Computed values

With optB88-vdW//r²SCAN+rVV10, we obtain for the reaction [C3H4F3S]* + MoO2Cl2 → Cl* + [C3H4F3S]MoO2Cl* at a full inhibitor layer of CF3C2H4SH (bound by CF3C2H4SH → C3H4SF3* + ½ H2; 5.9 per nm²), less one molecule per cell, on bare Mo(110) (1.54 nm² cell) (remark: not checked against measurements; the reference layer relaxed to a lower form) an energy of the adsorbed products relative to the separated reactants of -2.49 eV.
With HSE06-D3(BJ)//r²SCAN+rVV10, we obtain for the reaction Cl* + MoOCl4 → MoOCl5* (bound by one of its O in the place of that Cl) on α-cristobalite SiO2(101) slab terminated with chlorine at 4.9 atoms/nm² (1.63 nm² cell) (remark: not checked against measurements) an energy of the adsorbed products relative to the separated reactants of -0.11 eV.